First-principles data

r2SCAN meta-GGA gives Tl$_3$Ca$_2$SbO$_6$ (C2/m, No. 12) a formation energy from the elements of -1.82 eV/atom.
HSE06 hybrid DFT predicts that Rb$_2$TlBiO$_4$ (I-4, No. 82) has a calculated minimum direct energy gap of 2.37 eV, a calculated SOC-corrected band gap of 1.59 eV and a calculated smallest direct gap including spin–orbit coupling (SOC) of 2.07 eV.